Simulation summary

- MgGa2Se2Te2 in C2, #5: DFT-HSE06 hole effective mass (harmonic mean over directions) 0.346 mₑ
- Ba3HgN2O in P4/mmm: DFT-r2SCAN (remark: doubtful) hole effective mass (harmonic mean over directions) 0.571 mₑ
- CsGaF4 in P4/mmm, #123: DFT-PBEsol hole effective mass (harmonic mean over directions) 2.201 mₑ, G_VRH 28.70 GPa, E_VRH 73.65 GPa, C11 166.5 GPa, C12 22.51 GPa
- Na2InBiIBr5 in P1, #1: MS-B86bl hole effective mass (harmonic mean over directions) 0.581 mₑ
- LiIBr2 in R-3m, #166: TASK hole effective mass (harmonic mean over directions) 1.159 mₑ
- LiCd2AlSe4 in I-4: DFT-PBEsol hole effective mass (harmonic mean over directions) 0.422 mₑ, G_VRH 16.51 GPa, E_VRH 44.14 GPa, C11 58.85 GPa, C12 39.67 GPa
- Hf2ZrSSe5 in P3m1, #156: r2SCAN+D3(BJ) hole effective mass (harmonic mean over directions) 0.287 mₑ
- RbMgAsBr5Cl in P1, #1: DFT-PBEsol (remark: doubtful) hole effective mass (harmonic mean over directions) 6.400 mₑ
- RbInS2 in R-3m, #166: mTASK hole effective mass (harmonic mean over directions) 0.805 mₑ
- Lu2Y2GaN5 in R-3m: DFT-PBEsol (remark: doubtful: the gap is so narrow that the bands may be inverted) hole effective mass (harmonic mean over directions) 0.460 mₑ
- Ba4Li3AgSb4 in Imm2, #44: DFT (LDA) hole effective mass (harmonic mean over directions) 0.201 mₑ
- NaAlSbH in R3m, #160: DFT-PBEsol (remark: doubtful) hole effective mass (harmonic mean over directions) 0.254 mₑ
- Sc2ZnHfO6 in R3: LDA+U (remark: doubtful) hole effective mass (harmonic mean over directions) 2.054 mₑ
- Zn2Ge2P3Sb in C2, #5: DFT (LDA) hole effective mass (harmonic mean over directions) 0.135 mₑ
- Ag4IClBr2 in I-4, #82: HLE16 hole effective mass (harmonic mean over directions) 0.991 mₑ
- CaLi4P2 in R-3m, #166: DFT-r2SCAN hole effective mass (harmonic mean over directions) 0.441 mₑ